{"compound": "ZnGa4Sn", "space_group": "C2/m", "method": "r²SCAN", "energy of formation [eV/atom]": 0.1}
{"compound": "Sr(AsF6)(BF4)", "space_group": "Pnma", "method": "r²SCAN", "nearest neighbours (B–F) [Å]": 1.39, "nearest neighbours (As–F) [Å]": 1.71, "nearest neighbours (Sr–F) [Å]": 2.45}
{"compound": "Sn4As3Se", "space_group": "C2/m", "method": "r²SCAN+rVV10", "states at Fermi level with spin-orbit coupling [per eV per atom]": 0.46}
{"compound": "Ti8BiSb2", "space_group": "C2/m", "method": "r²SCAN", "plasma frequency [eV]": 1.18, "rms Fermi velocity [×10⁵ m/s]": 1.39, "resistivity times mean free path [×10⁻¹⁶ Ω m²]": 53.0, "lowest plasma frequency [eV]": 0.94, "highest plasma frequency [eV]": 1.34, "resistivity times mean free path along best axis [×10⁻¹⁶ Ω m²]": 43.0}